First-principles data

1. BaCaTi₂O₆ (Pmm2), (100)-plane biaxial strain: -2.4%: PBEsol+U calculated bandgap energy 2.34 eV
2. Be2Cd3SSe4 (I-4m2), +3% biaxial strain in the (001) plane: OFR2 calculated lowest direct band-gap energy E_dir 1.250 eV
3. Ti₂HfIr₂CoAl₂ (P4̄m2): hybrid DFT (HSE06) density of electronic states g(E) within roughly 0.2 eV on either side of the Fermi level 0.300 states/eV per atom
4. calcium ferrite-type CaAl2O4 (Pnma), at 16 GPa: hybrid DFT (HSE06) calculated bandgap energy 6.83 eV
5. B4N3P (Amm2): DFT-PBEsol calculated bandgap energy 0.25 eV
6. RuAl₂Mo₂C₅ (R3m): DFT (r2SCAN) cell volume per atom 10.0 Å3/atom
7. AcLaTl₂Te₃Se (C2/m), (001)-plane biaxial strain: -0.5%: PBE0 calculated bandgap energy 2.44 eV
8. Sc2Bi2TeSe (P4mm), +1% biaxial strain in the (100) plane: DFT (r2SCAN) unit-cell parameter c 8.819 Å, calculated density 7.450 g/cm³, mean nearest-neighbour distance 2.911 Å, shortest center-to-vertex distance in the Te coordination polyhedron 2.895 Å, longest Te–neighbour distance in the first coordination sphere 3.081 Å, strain component in the direction normal to (100) -0.865 %
9. Co₃RuAg₆Cu₆ (Pm), +1% [100] uniaxial strain: hybrid DFT (HSE06) magnetic moment per atom 0.46 μ_B/atom
10. FeB-type zirconium monogermanide, pressurized to 4 GPa: DFT (r2SCAN) density of electronic states g(E) within roughly 0.2 eV on either side of the Fermi level 0.218 states/eV per atom
11. Cd₈Mg₂SeSTe₈ (P1): hybrid DFT (HSE06) calculated lowest direct band-gap energy E_dir 1.696 eV
12. Ga₂Si₂O₇ (C2/m): DFT (LDA) electron band mass 0.38 m_e
13. Nd₂MnO₄ (I4/mmm): PBEsol+SOC (remark: doubtful: the average over energy may be far from the value at the Fermi level itself, and can even change the other way) density of electronic states g(E) within roughly 0.2 eV on either side of the Fermi level 1.543 states/eV per atom
14. Li₂GeSe₃ (Cm): DFT (r2SCAN) calculated lowest direct band-gap energy E_dir 0.156 eV
15. Sr₄Ni₃AuIn₄ (Pm): MACE-MPA-0 (machine-learned potential) polycrystalline shear modulus in the Voigt-Reuss-Hill approximation 20.80 GPa, E_Hill 53.72 GPa, isotropic Poisson ratio (VRH) 0.291, polycrystalline longitudinal sound velocity 3.269 km s⁻¹, transverse elastic wave velocity in the polycrystal 1.774 km s⁻¹, elastic-constant Debye temperature T_D 202.2 K
16. SrCF (C2/m), -3% biaxial strain in the (001) plane: hybrid DFT (HSE06) longest C–neighbour distance in the first coordination sphere 1.246 Å, strain component in the direction normal to (001) 2.744 %